Calculated properties

We ran r²SCAN on triclinic Gd₄Al₄O₁₁ (P1) and found that its 5d orbital population per Gd atom (occupied states) is 1.3, its Gd 5d-band center vs. VBM (occupied states) is -5.70 eV, its 4f orbital population per Gd atom (occupied states) is 7.1, its Gd 4f-band center vs. VBM (occupied states) is -5.71 eV, its 3p orbital population per Al atom (occupied states) is 0.8 and its Al 3p-band center vs. VBM (occupied states) is -6.48 eV.
We ran r²SCAN on SrRu2GeN (Cmcm) and found that its 2p orbital population per N atom (occupied states) is 4.0 and its DOS-weighted average of E − E_F over occupied N 2p states is -5.29 eV.
When HfZrTiNi3PdAs4 (Pm) is calculated with r²SCAN, the 3d orbital population per Ni atom (occupied states) is 8.9, the DOS-weighted average of E − E_F over occupied Ni 3d states is -2.28 eV, the 4d orbital population per Pd atom (occupied states) is 9.2, the DOS-weighted average of E − E_F over occupied Pd 4d states is -3.88 eV, the 4s orbital population per As atom (occupied states) is 1.6 and the DOS-weighted average of E − E_F over occupied As 4s states is -12.25 eV.
When Bi2AlSe2BrCl4 (P-1) is calculated with r2SCAN+rVV10, the 4p orbital population per Br atom (occupied states) is 5.5, the Br 4p-band center vs. VBM (occupied states) is -2.12 eV, the 3p orbital population per Cl atom (occupied states) is 5.5 and the Cl 3p-band center vs. VBM (occupied states) is -2.72 eV.
We ran r2SCAN+U on triclinic MgMn₅Ti(PO₄)₆ (P1) and found that its 3d orbital population per Mn atom (occupied states) is 5.0, its Mn 3d-band center vs. VBM (occupied states) is -3.14 eV, its 3d orbital population per Ti atom (occupied states) is 1.9, its Ti 3d-band center vs. VBM (occupied states) is -5.11 eV, its 3p orbital population per P atom (occupied states) is 1.0 and its P 3p-band center vs. VBM (occupied states) is -6.21 eV.
When orthorhombic Ti₄N (Cmmm) is calculated with r²SCAN, the 3d orbital population per Ti atom (occupied states) is 2.8, the DOS-weighted average of E − E_F over occupied Ti 3d states is -1.31 eV, the 2p orbital population per N atom (occupied states) is 4.2 and the DOS-weighted average of E − E_F over occupied N 2p states is -5.27 eV.
We ran r²SCAN on rhombohedral Ca₄In₂Ga (R3̄m) and found that its 5s orbital population per In atom (occupied states) is 1.6, its DOS-weighted average of E − E_F over occupied In 5s states is -5.19 eV, its 5p orbital population per In atom (occupied states) is 3.3, its DOS-weighted average of E − E_F over occupied In 5p states is -1.01 eV, its 4s orbital population per Ga atom (occupied states) is 1.7 and its DOS-weighted average of E − E_F over occupied Ga 4s states is -5.65 eV.
When orthorhombic ScMgSn (Pnma) is calculated with r²SCAN, the 3d orbital population per Sc atom (occupied states) is 1.9, the DOS-weighted average of E − E_F over occupied Sc 3d states is -1.54 eV, the 5s orbital population per Sn atom (occupied states) is 1.5, the DOS-weighted average of E − E_F over occupied Sn 5s states is -8.06 eV, the 5p orbital population per Sn atom (occupied states) is 3.9 and the DOS-weighted average of E − E_F over occupied Sn 5p states is -2.73 eV.
When monoclinic Na₂NiGaO₄ (P2/m) is calculated with r2SCAN+U, the 3d orbital population per Ni atom (occupied states) is 8.1, the Ni 3d-band center vs. VBM (occupied states) is -3.58 eV, the 4s orbital population per Ga atom (occupied states) is 0.5, the Ga 4s-band center vs. VBM (occupied states) is -5.67 eV, the 4p orbital population per Ga atom (occupied states) is 0.7 and the Ga 4p-band center vs. VBM (occupied states) is -3.86 eV.
We ran r2SCAN+U on monoclinic La₂CuFeO₆ (P2₁/c) and found that its 5d orbital population per La atom (occupied states) is 1.1, its La 5d-band center vs. VBM (occupied states) is -3.22 eV, its 4f orbital population per La atom (occupied states) is 0.2, its La 4f-band center vs. VBM (occupied states) is -2.35 eV, its 3d orbital population per Cu atom (occupied states) is 9.0 and its Cu 3d-band center vs. VBM (occupied states) is -4.67 eV.
When triclinic C₁₇H₁₅N₃O₄S (P1̄) is calculated with r2SCAN+rVV10, the 2p orbital population per N atom (occupied states) is 3.0, the N 2p-band center vs. VBM (occupied states) is -5.40 eV, the 3p orbital population per S atom (occupied states) is 1.5 and the S 3p-band center vs. VBM (occupied states) is -7.80 eV.
When orthorhombic CrFeAlB₂ (Amm2) is calculated with r²SCAN, the 2p orbital population per B atom (occupied states) is 2.6 and the DOS-weighted average of E − E_F over occupied B 2p states is -5.79 eV.